PET-OMat-S (machine-learned potential) predicts that MoCo8Ni (space group P3m1) has a cell volume per atom of 11.4 A^3/atom.
DFT (PBE) gives CaCdZn10 (space group P6/mmm) a cell volume per atom of 17.7 A^3/atom.
DFT (PBE) predicts that CoCuSn2 (space group P-6m2) (-1% uniaxial deformation along [11-20]) has a mean transverse normal strain of 0.392 %.
PBE+D3(BJ) predicts that Li2Nb4O11 (space group C2/m) (at p = 12 GPa) has a theoretical direct gap Eg,dir of 2.535 eV.
GW (G0W0 from PBE) gives PbTiO3 (lead titanium oxide) (space group Amm2) (+2% equibiaxial strain in (001), other strain components zero) a theoretical direct gap Eg,dir of 4.303 eV.
DFT (PBE) gives rock-salt magnesia (ε_biax = +4.5% in the (111) plane) a strain energy per atom of 40.97 meV/atom and an average in-plane stress (σxx + σyy)/2 (tensile > 0) of 14.01 GPa.
DFT (PBEsol) predicts that TiNbO4 (space group I-4m2) has a cell volume per atom of 12.1 A^3/atom.
GFN1-xTB (tight binding) predicts that ordered In0.5Ga0.5N (space group R3m) has a cell volume per atom of 14.9 A^3/atom.
DFT (PBEsol) predicts that Ta4MoWCo2 (space group P4/mmm) has a net magnetic moment μ of 0.23 μB per atom.
PBE+D3(BJ) predicts that SiAsCl (space group Ima2) (remark: doubtful) has an average ε∞ of 6.626 and an isotropically averaged refractive index n(λ → ∞) of 2.574.
r2SCAN+rVV10 predicts that WReS2Te2 (space group Pm) has an average DOS within approximately ±0.4 eV of the Fermi level of 0.179 states/eV per atom.
DFT (PBE) gives BAl3N4 (space group P3m1) a static εr of 11.6.
As measured, Ge (Fd-3m) has a bulk modulus of 76 GPa (isotropic aggregate from single-crystal elastic data). DFT (PBEsol) predicts that Ge (space group I4/mmm) has a B0 of 62 GPa.
DFT (PBE) gives a sheet of ZrSnSe4 (-1.2% uniaxial strain in its plane, at right angles to a shortest lattice vector) a lattice parameter along the a axis of 3.812 Å, a b lattice parameter of 6.694 Å, an average distance from each atom to its closest neighbor of 2.716 Å, a thickness between the outermost atoms of 3.211 Å, a shortest Sn–neighbor distance in the first coordination shell of 2.727 Å and a first-shell Sn bond distance (max.) of 2.800 Å.
DFT (PBE) gives MnCuCd2 (space group P4/mmm) (ε_biax = +1.2% in the (001) plane) an average DOS within approximately ±0.2 eV of the Fermi level of 0.632 states/eV per atom, a spin polarization around the Fermi energy of -53.07 %, a largest atomic spin magnetic moment of 3.722 μB and an average in-plane stress (σxx + σyy)/2 (tensile > 0) of 0.425 GPa.
DFT (PBEsol) gives Al3PAs2 (space group P3m1) an average electron effective mass of 0.32 mₑ.
SevenNet-l3i5+D3(BJ) (machine-learned potential) gives SnGeSi2O8 (space group Pm) (ε_biax = +0.75% in the (001) plane) a strain energy per atom of 1.224 meV/atom and an average in-plane stress (σxx + σyy)/2 (tensile > 0) of 2.797 GPa.
DFT (PBEsol) gives CdZnGa4O8 (space group F-43m) (at p = 20 GPa) (remark: without LO-TO splitting) a highest Γ-point phonon frequency of 836 cm-1.
DFT (PBEsol) predicts that PdFe2 (space group C2/c) has a density of 9.543 g/cc, an average distance from each atom to its closest neighbor of 2.557 Å, a lattice parameter along the a axis of 4.596 Å, a b lattice parameter of 7.823 Å, a c-axis lattice parameter of 4.522 Å and a conventional-cell β of 111.0 °.
MACE-MPA-0 (machine-learned potential) gives ZnAuGaO4 (space group R3m) a lowest q = 0 optical phonon frequency ν_opt (minus sign if imaginary) of -192.4 cm-1.
DFT (PBE) gives Cd2SnSiN4 (space group Pc) a shortest Cd–neighbor distance in the first coordination shell of 2.241 Å and a first-shell Cd bond distance (max.) of 2.395 Å.
r2SCAN+rVV10 predicts that CsCl-type rhodium aluminide has a cell volume per atom of 13.1 A^3/atom.
PET-OMat-S (machine-learned potential) gives RbAu4Cd6 (space group P-6m2) a C44 of 14.34 GPa, a Poisson's ratio (Hill) of 0.381, a polycrystalline longitudinal sound velocity of 2.648 km s⁻¹, a transverse wave speed cT in a polycrystalline solid of 1.162 km s⁻¹ and a θD from elastic constants of 135.6 K.
DFT (PBE) predicts that W2PtNi (space group Pmmm) (remark: without LO-TO splitting) has a highest Γ-point phonon frequency of 215 cm-1.
Experiment gives FeAl2 (P-1) a formation enthalpy of -81.46 kJ/mol, or -0.2814 eV/atom (298 K). PET-OMat-S (machine-learned potential) gives MoSi2-type FeAl2 (space group I4/mmm) a formation energy of -0.36 eV per atom.
DFT (PBE) predicts that Sc3InN4 (space group C2/m) (+0.75% uniaxial strain along [001]) has a first-shell N bond distance (max.) of 2.344 Å and a mean transverse normal strain of -0.143 %.
rSCAN gives PtHgIn (space group P3m1) (ε_biax = -2.4% in the (0001) plane) an average DOS within approximately ±0.2 eV of the Fermi level of 0.377 states/eV per atom.
Experiment gives S (amorphous, glassy) a Poisson's ratio of 0.379 (273 K). DFT (r2SCAN) gives S (space group P3221) (remark: doubtful: it relaxed to a cell whose proportions differ from the given one's by over 8%) a C33 of 120.9 GPa, a C44 of 4.26 GPa and a Poisson's ratio (Hill) of 0.269.
DFT (r2SCAN) gives LaBeSbO (space group P4/nmm) an average electron effective mass of 0.33 mₑ.
DFT (PBEsol) predicts that ordered Sn0.25Si0.75 (space group Fmm2) (+3% uniaxial deformation along [001]) has a first-shell Sn bond distance (max.) of 2.635 Å and a mean transverse normal strain of -0.931 %.
DFT (PBE) gives Cd3SnSe3Te (space group P3m1) (same cell size and shape as Cd3ZnSe3Te) a theoretical direct gap Eg,dir of 0.775 eV.
DFT-LDA predicts that ScVSi2 (space group Pmn21) has a lowest q = 0 optical phonon frequency ν_opt (minus sign if imaginary) of 167.1 cm-1.